| Compound | Symmetry | System | Functional | Electron affinity χ [eV] |
|---|---|---|---|---|
| Mo3Re2S10 | Cm | 2D sheet, 1-layer | r2SCAN | 4.4 |